DFT results

1. AuGaLaSr (space group F-43m), constrained to the CaLaAuGa lattice: r²SCAN (remark: without LO-TO splitting) top optical phonon 145 cm-1
2. GaNaRh (space group P4/nmm): PBEsol density of states within about 0.2 eV of the Fermi level 0.347 states/eV per atom, shear modulus (Hill average) 16.69 GPa, Young's modulus (Hill average) 43.42 GPa, elastic constant C11 112.3 GPa, elastic constant C12 21.18 GPa, elastic constant C13 14.40 GPa